Crystal  Symmetry  Method  Cell volume per atom [Å³ per atom]
cubic HfZr₃P₄  Pm-3m, #221  r2SCAN  18.3